NdAgCl$_{4}$ (space group I4$_{1}$/a) by r2SCAN+rVV10 (on a learned potential's structures, which DFT didn't relax again where its forces were small, with any size correction from that potential's own relaxations) → activation energy for chlorine migration by the vacancy mechanism along the most favourable path 0.19 eV